Calculated properties

[DFT (r2SCAN)] WAlO4 in Cmmm (remark: without LO-TO splitting): ω_max(Γ) = 890 1/cm
[DFT (r2SCAN)] Y3Fe2Mg in P4/mmm (remark: doubtful: it relaxed to a cell whose proportions differ from the given one's by over 8%): bulk modulus = 51 GPa
[hybrid DFT (HSE06)] BaMg2Bi2 in I4/mmm: calculated lowest direct band-gap energy E_dir = 0.904 eV
[SevenNet-l3i5 (machine-learned potential)] MgMoRh2 in Cmmm: volume per atom = 15.3 Å^3/atom